Computed values

formula  case  method  remark  +1/0 CTL referenced to the VBM of amorphous InGaZn4O7 [eV]
near-interfacial V_O in an amorphous Al2O3/InGaZn4O7 bilayer, both layers amorphous  0.2 Å into the amorphous InGaZn4O7 from interface 2  TASK  one site in one model; a metastable level in HSE06; the glass itself may hold the carrier; the same calculation in HSE06 missed its lab check  1.66